First-principles data

mBEEF predicts that cubic LiMoOsIn (space group F-43m) has a density of states within about 0.2 eV of the Fermi energy of 0.094 states/eV per atom.
r2SCAN+SOC predicts that tetragonal Y₂BiO₂ (space group I4/mmm) has a density of states within about 0.2 eV of the Fermi energy of 0.126 states/eV per atom.
optB88-vdW gives trigonal TiNbCN (space group P-3m1) (lattice parameters set to TiMoCN values) a density of states within about 0.2 eV of the Fermi energy of 0.430 states/eV per atom.
HSE06 hybrid DFT gives orthorhombic CaIrAg (space group Imma) a density of states within about 0.2 eV of the Fermi energy of 0.615 states/eV per atom.